Computed values

Formula; Space group; System; Theory; Remark; Result
ordered Ga0.5Al0.5Sb; #156; neutral antimony-on-gallium antisite (Sb_Ga) (site 3 of 3), supercell of 36 atoms; GGA-PBEsol; doubtful; "total spin moment m_s of the cell 0.216 μB; maximum spin magnetic moment on a single atom 0.018 μB"
HgCdS2; Cm; neutral Hg vacancy (site 2 of 3), 36-atom cell; LDA; doubtful; total spin moment m_s of the cell 0.001 μB
C (carbon); #227; substitutional boron (B_C), 1 out of 32; GGA-PBE; doubtful; "total spin moment m_s of the cell 0.260 μB; maximum spin magnetic moment on a single atom 0.009 μB"
ordered Ga0.5Al0.5N; #156; manganese-on-aluminum substitution (Mn_Al) (site 2 of 2), doped with 12.5% manganese and biaxially strained by +2% in the (0001) plane; r²SCAN; -; "total spin moment m_s of the cell 4 μB; maximum spin magnetic moment on a single atom 3.192 μB"
Ba4Ti2PtO10; #64; potassium-on-barium substitution (K_Ba) (9-fold site), 1 out of 8; PBE0; doubtful; "total spin moment m_s of the cell 0.000 μB; maximum spin magnetic moment on a single atom 0.168 μB"
rutile manganous fluoride; #136; oxygen-on-fluorine substitution (O_F), 1 out of 16; GGA-PBEsol; doubtful; total spin moment m_s of the cell 0.999 μB
As2Se3 (diarsenic triselenide); -; neutral arsenic vacancy (V_As) in a sheet, supercell of 30 atoms; GGA-PBEsol; -; "total spin moment m_s of the cell 1 μB; maximum spin magnetic moment on a single atom 0.217 μB"
HfTi2VO8; #6; iron-on-titanium substitution (Fe_Ti) (site 2 of 2), 1 out of 4; BLYP; doubtful: the moment doesn't fit the electron count, so bands are partly filled on this k-mesh; "total spin moment m_s of the cell 5.894 μB; maximum spin magnetic moment on a single atom 3.846 μB"
SnOS; #198; nitrogen-on-oxygen substitution (N_O), 1 out of 16; GGA-PBE; -; "total spin moment m_s of the cell 1.05 μB; maximum spin magnetic moment on a single atom 0.547 μB"
Se5S; #5; bromine-on-selenium substitution (Br_Se) (site 1 of 3), 1 out of 30; PBE+D3; -; "total spin moment m_s of the cell 1 μB; maximum spin magnetic moment on a single atom 0.469 μB"
gray selenium (Se); -; substitutional antimony (Sb_Se), 1 out of 27; PBE+D3; doubtful; "total spin moment m_s of the cell 0.000 μB; maximum spin magnetic moment on a single atom 0.000 μB"
Ba2SrTi3O9; #25; neutral titanium vacancy (V_Ti) (site 2 of 2), supercell of 30 atoms; GGA-PBE; doubtful; total spin moment m_s of the cell 3.983 μB
Sr2GaSbO6; #127; neutral strontium vacancy (V_Sr), supercell of 40 atoms; GGA-PBE; doubtful: the moment doesn't fit the electron count, so bands are partly filled on this k-mesh; "total spin moment m_s of the cell 1.481 μB; maximum spin magnetic moment on a single atom 0.160 μB"
LiBSiO4; I-4; Zn substituting for B, 1 in 5; r2SCAN+rVV10; -; "total spin moment m_s of the cell 1 μB; maximum spin magnetic moment on a single atom 0.138 μB"
BiSb3Se3Te3; #8; titanium-on-antimony substitution (Ti_Sb) (site 1 of 3), 1 out of 9; PBE+D3(BJ); doubtful: the moment doesn't fit the electron count, so bands are partly filled on this k-mesh; "total spin moment m_s of the cell 0.848 μB; maximum spin magnetic moment on a single atom 0.652 μB"
GeSiN2O; #8; bismuth-on-germanium substitution (Bi_Ge), dopant: Bi, 16.7%; RPBE; -; "total spin moment m_s of the cell 1 μB; maximum spin magnetic moment on a single atom 0.290 μB"
ordered Sn0.25Si0.75O2; #12; nitrogen-on-oxygen substitution (N_O) (next to 3 Si), dopant: N, 12.5%; GGA-PBEsol; -; "total spin moment m_s of the cell 1 μB; maximum spin magnetic moment on a single atom 0.308 μB"
ordered AlAs0.5Sb0.5; #1; selenium-on-arsenic substitution (Se_As) (site 3 of 3), 1 out of 6; r²SCAN; doubtful; "total spin moment m_s of the cell 0.111 μB; maximum spin magnetic moment on a single atom 0.012 μB"
MgZnGe2O6; R3; N substituting for O (3-fold site), 1 in 24; r2SCAN+D3(BJ)-ATM; -; "total spin moment m_s of the cell 1 μB; maximum spin magnetic moment on a single atom 0.603 μB"
Bi2S3 (bismuth sulphide); #166; antimony-on-sulfur substitution (Sb_S) (3-fold site), dopant: Sb, 4.76%; r2SCAN+rVV10; -; "total spin moment m_s of the cell 0.992 μB; maximum spin magnetic moment on a single atom 0.156 μB"
ordered GaAs0.5P0.5; #156; neutral gallium-on-phosphorus antisite (Ga_P) (site 2 of 3), supercell of 36 atoms; GGA-PBEsol; doubtful; "total spin moment m_s of the cell 0.237 μB; maximum spin magnetic moment on a single atom 0.034 μB"
Ge7Si5; P3m1; P substituting for Si (site 5 of 5), 5% P; GGA-PBEsol; doubtful: the moment doesn't fit the electron count, so bands are partly filled on this k-mesh; "total spin moment m_s of the cell 0.604 μB; maximum spin magnetic moment on a single atom 0.032 μB"
low quartz (silicon(IV) oxide); -; nitrogen-on-oxygen substitution (N_O), 1 out of 18; GGA-PBE; -; "total spin moment m_s of the cell 1 μB; maximum spin magnetic moment on a single atom 0.542 μB"
ordered WS1.75Se0.25; #6; gallium-on-tungsten substitution (Ga_W) (site 3 of 4), dopant: Ga, 12.5%; LDA; doubtful; "total spin moment m_s of the cell 0.129 μB; maximum spin magnetic moment on a single atom 0.021 μB"
InF3 (indium trifluoride); #167; tin-on-indium substitution (Sn_In), 1 out of 8; PBE+D3(BJ); doubtful; "total spin moment m_s of the cell 0.407 μB; maximum spin magnetic moment on a single atom 0.108 μB"
β-InSe; P63/mmc; neutral In vacancy, 32-atom cell; PBE+D3(BJ); doubtful: the moment doesn't fit the electron count, so bands are partly filled on this k-mesh; "total spin moment m_s of the cell 0.556 μB; maximum spin magnetic moment on a single atom 0.041 μB"
HfGeZrTiO8; Pm; N substituting for O (next to 1 Hf and 2 Ti), 6.25% N; PBEsol+U; -; "total spin moment m_s of the cell 1 μB; maximum spin magnetic moment on a single atom 0.746 μB"
HfSn3S8; P1; neutral Sn vacancy (site 2 of 3), 24-atom cell; LDA; doubtful; "total spin moment m_s of the cell 0.125 μB; maximum spin magnetic moment on a single atom 0.043 μB"
Cs2HgF4; #139; oxygen-on-fluorine substitution (O_F) (next to 1 Hg), -1.5% biaxial strain in the (001) plane (indexed on the ordered cell), 1 in 20; r²SCAN; -; "total spin moment m_s of the cell 1 μB; maximum spin magnetic moment on a single atom 0.387 μB"
ordered Sn0.5Ge0.5O2; #65; neutral tin vacancy (V_Sn), supercell of 24 atoms; AM05; -; "total spin moment m_s of the cell 3.944 μB; maximum spin magnetic moment on a single atom 0.770 μB"
Na4PBr; #166; sulfur-on-bromine substitution (S_Br), 1 out of 4; vdW-DF2; doubtful; "total spin moment m_s of the cell 0.002 μB; maximum spin magnetic moment on a single atom 0.001 μB"
In2Al2S5O; #5; tin-on-indium substitution (Sn_In), dopant: Sn, 12.5%; GGA-PBE; doubtful: the moment doesn't fit the electron count, so bands are partly filled on this k-mesh; "total spin moment m_s of the cell 0.889 μB; maximum spin magnetic moment on a single atom 0.287 μB"